First-principles data

compound & space group & system & functional & result \\
\hline
K1 Nb2 O6 Y1 & #123 & - & MACE-MPA-0 (machine-learned potential) & lowest optical phonon at the zone centre (negative if imaginary) -124.5 cm⁻¹ \\
Nb1 O4 Zr1 & #115 & - & MACE-MPA-0 (machine-learned potential) & lowest optical phonon at the zone centre (negative if imaginary) 39.38 cm⁻¹ \\
As3 C3 Mo1 Nb5 & #156 & - & PET-MAD-S 1.6 (machine-learned potential) & lowest optical phonon at the zone centre (negative if imaginary) 56.23 cm⁻¹ \\
P4 Sn3 & #176 & - & PBE & lowest optical phonon at the zone centre (negative if imaginary) -145.8 cm⁻¹ \\
Au1 Cu1 Pt2 & #225 & - & PET-MAD-S 1.6 (machine-learned potential) & lowest optical phonon at the zone centre (negative if imaginary) 93.86 cm⁻¹ \\
H3 I1 Li4 O3 & #11 & - & PW91 & lowest optical phonon at the zone centre (negative if imaginary) 46.24 cm⁻¹ \\
S4 Sn1 Zr1 & #10 & under an applied pressure of 1.5 GPa & PET-MAD-S 1.6+D3(BJ) (machine-learned potential) & lowest optical phonon at the zone centre (negative if imaginary) 62.46 cm⁻¹ \\
Bi1 Ni1 Y1 & #216 & in the unit cell of YPtBi & PET-OMat-S (machine-learned potential) & lowest optical phonon at the zone centre (negative if imaginary) 111.0 cm⁻¹ \\
Cd1 Hg1 S2 & #156 & uniaxially strained by +2% along [0001], zero transverse strain & Stillinger-Weber (force field) & lowest optical phonon at the zone centre (negative if imaginary) 73.76 cm⁻¹ \\
Co1 La2 Ni1 Te6 & #148 & - & MACE-MPA-0 (machine-learned potential) & lowest optical phonon at the zone centre (negative if imaginary) 52.29 cm⁻¹ \\
Na3AuO2 & R-3c & - & MACE-MPA-0+D3(BJ) (machine-learned potential) & lowest optical phonon at the zone centre (negative if imaginary) 58.89 cm⁻¹ \\
BiSb (bismuth antimonide) & #160 & - & r²SCAN & lowest optical phonon at the zone centre (negative if imaginary) 100.6 cm⁻¹ \\
ilmenite NaSbO3 & R-3 & - & PET-OMAD-S (machine-learned potential) & lowest optical phonon at the zone centre (negative if imaginary) 145.2 cm⁻¹ \\
NaAlH4 & P42/nmc & - & PBEsol & lowest optical phonon at the zone centre (negative if imaginary) -369.5 cm⁻¹ \\
antifluorite dimagnesium plumbide & - & uniaxial strain ε = -3% along [001] & PET-OMat-S (machine-learned potential) & lowest optical phonon at the zone centre (negative if imaginary) 162.9 cm⁻¹ \\
LaAgAl3 & I4mm & on the lattice of LaCuAl3 & PET-MAD-S 1.6 (machine-learned potential) & lowest optical phonon at the zone centre (negative if imaginary) 90.25 cm⁻¹ \\
B2 N1 P1 & #115 & - & r²SCAN & lowest optical phonon at the zone centre (negative if imaginary) 427.8 cm⁻¹ \\
C3 Sn5 & #215 & - & PBEsol & lowest optical phonon at the zone centre (negative if imaginary) 69.97 cm⁻¹ \\
Al1 Ga1 P2 & #156 & uniaxially strained by -3% along [11-20], zero transverse strain & PBEsol & lowest optical phonon at the zone centre (negative if imaginary) 82.30 cm⁻¹; mean electronic relative permittivity 9.392; long-wavelength refractive index (mean over directions) 3.065 \\
Fe2 O6 Sr1 Ti1 & #123 & - & rigid-ion Morse (force field) & lowest optical phonon at the zone centre (negative if imaginary) -258.1 cm⁻¹ \\
AlB2-type yttrium diboride & - & uniaxial strain ε = -1.5% along [1-100] & PBEsol & lowest optical phonon at the zone centre (negative if imaginary) 356.6 cm⁻¹ \\
NbS2 (niobium(IV) sulfide) & - & 2D slab & WC & lowest optical phonon at the zone centre (negative if imaginary) 211.5 cm⁻¹ \\
Al2SeS & P-6m2 & -2.25% biaxial strain in the (0001) plane, other dimensions held & PET-OMAD-S+D3(BJ) (machine-learned potential) & lowest optical phonon at the zone centre (negative if imaginary) 34.05 cm⁻¹ \\
Be1 Se1 Te1 Zn1 & #156 & (0001) plane strained biaxially by -1.5% & PBE & lowest optical phonon at the zone centre (negative if imaginary) 61.69 cm⁻¹; mean electronic relative permittivity 7.270 \\